hafnium titanate (HfTiO4) (space group #18), (010) facet, 5.1 Å thick film by rVV10 (remark: doubtful: it includes the strain energy of another functional's geometry) => surface energy γ 1.41 J/m²
NiPtSi2 (space group #31), (100) facet, 3.5 Å thick film by r²SCAN (remark: doubtful: it includes the strain energy of another functional's geometry) => surface energy γ 1.66 J/m²